First-principles data

amorphous HfO2 with 6.7 F per nm², C atom (bonded to 3 H and C; one of 2 alike) of intact adsorbed iPrOH, coverage 0.84 per nm² by PBEsol ΔSCF on r2SCAN+rVV10 geometries (remark: its lab check passed, but had no case like this; one small patch, and a learned potential made the glass; the surface is metastable, as it has a lower form; a bond of the surface opens) => C 1s core ionization energy (relative to the vacuum level of the surface with no adsorbate, calibrated using one experimental peak) 290.81 eV
silanol-terminated SiO₂ (α-cristobalite, (101) face) with 4.9 single ≡Si–OH sites per nm², C atom (in C6H15O6Si; bonded to 3 H and C; one of 3 alike) of the adsorbed product of the step O-Si(OEt)3* + O3 → O-Si(OEt)2(OCHMe-OOOH)* (earlier: Si(OEt)4 binds at O-H and loses OEt as EtOH), adsorbed at a surface density of 0.61 × 10¹⁴ per cm² by PBEsol ΔSCF on r2SCAN+rVV10 geometries (remark: its lab check passed, but had no case like this; the product may have lower forms) => C 1s core ionization energy (relative to the vacuum level of the surface with no adsorbate, calibrated using one experimental peak) 290.72 eV
Ru(0001) with 1 ML of H in fcc sites, C atom (in C8H22N2Si; bonded to 3 H and C; C-C 1.52 Å; one of 5 alike) of reacted SiH2(NHtBu)2 (turned into C8H23N2Si (with H from the slab, on Ru)), adsorbed at a surface density of 0.63 × 10¹⁴ per cm² by PBEsol ΔSCF on r2SCAN+rVV10 geometries (remark: its lab check passed, but had no case like this; other products may be lower; the hole is probably overscreened in this small cell) => BE(C 1s) relative to the Fermi edge with single-line experimental calibration 285.27 eV
clean Cu(111), C atom (bonded to H, 2 C and In; one of 3 alike) of intact adsorbed InCp, adsorbed at a surface density of 1.14 × 10¹⁴ per cm² by r2SCAN ΔSCF on r2SCAN+rVV10 geometries (remark: its lab check passed, but had no case like this; a charge-transfer final state, so the main line may lie higher) => BE(C 1s) relative to the Fermi edge with single-line experimental calibration 284.50 eV
(2×1)-reconstructed Si(100) surface with each dimer atom capped by one H, C atom (in C5H5Ni; bonded to H, 2 C and Ni; one of 5 alike) of the adsorbed product of the step Si-H* + NiCp2 → Si-Ni(C5H5)* + CpH, adsorbed at a surface density of 0.85 × 10¹⁴ per cm² by HSE06 ΔSCF on r2SCAN+rVV10 geometries (remark: its lab check passed, but had no case like this; the product may have lower forms; less sure, as electrons probably drifted into a level that the hole pulls down) => C 1s core ionization energy (relative to the vacuum level of the surface with no adsorbate, calibrated using one experimental peak) 289.24 eV